crystal  system  theory  Sc 3d component of the MO hosting the attached electron after geometry relaxation of the anion [%]  Sc 4s component of the MO hosting the attached electron after geometry relaxation of the anion [%]  residual weight of the relaxed anion's extra-electron orbital after projecting out the occupied free-atom shells [%]  r_rms (added-electron orbital, anion at its optimized geometry) [Å]
gaseous Sc(SMe)3  name: tris(methanethiolato)scandium  ωB97M-V//ωB97X-D3(BJ)  64  20  15  1.6